Computed values

According to r2SCAN meta-GGA, FeInF6 in R-3 (remark: not the ground state; doubtful: two programs disagree under PBEsol) has a lattice constant a of 5.189 Å and a mean distance from the In site to its 6 nearest neighbours of 2.079 Å.